Calculated properties

When NbV3O10 (Pm, monoclinic) is calculated with LAK, the mean electron mass is 1.31 electron masses.